{"formula": "bare W(110)", "case": "reaction HfCp(NMe2)3 → C11H22HfN3* + H* (by C-H scission; HfCp(NMe2)3 = (cyclopentadienyl)tris(dimethylamido)hafnium) at a full inhibitor layer of hexafluoroacetylacetone (enol) (bound by Hhfac → C5HO2F6* + ½ H2; 2.0 per nm²), less one molecule per cell,, 1.48 nm² cell", "xc": "rev-vdW-DF2//r²SCAN+rVV10", "remark": "not checked against measurements", "reaction energy from the separated reactants to the adsorbed products [eV]": -2.48}
{"formula": "Ir(111) with a terrace F density of 1.0 per nm²", "case": "etch step *IrF2 + *F → IrF3(g) (the Ir is an adatom, and takes F from the terrace), 1.02 nm² cell", "xc": "r²SCAN+rVV10", "remark": "not checked against measurements", "reaction energy with the adsorbed products as the final state [eV]": -0.48}